GaCuI4 (I-4, No. 82) was studied in DFT (PBEsol), where its lowest optical-branch frequency at the BZ center (negative for an imaginary mode) equals 36.58 cm⁻¹.

Within PBEsol0, Sn7S3Se4 (R3m, No. 160) is found to have a volume of 25.1 Å3/atom.

Within r2SCAN meta-GGA, PdNiCl6 (R-3) (remark: not the ground state) is found to have a magnetic moment per atom of 0.25 μB/atom.

Within r2SCAN meta-GGA, TaTiN2 (Pmc21) is found to have a DOS within ~0.2 eV of E_F of 0.387 states/eV per atom.